{"formula": "VNb", "sg": "Pm-3m", "xc": "MACE-MPA-0 (machine-learned potential)", "energy of formation [eV/atom]": 0.05}
{"formula": "TaAl", "sg": "P-3m1", "xc": "GGA-PBE", "energy of formation [eV/atom]": -0.01, "lab value": "TaAl (phase not stated): formation enthalpy -19.2 kcal/mol (298 K)"}
{"formula": "NbRuNiAl", "sg": "P4mm", "xc": "GGA-PBE", "remark": "doubtful: it includes the strain energy of another functional's geometry", "energy of formation [eV/atom]": -0.41}
{"formula": "ZrRuN", "sg": "P4/nmm", "xc": "r²SCAN", "energy of formation [eV/atom]": -0.02}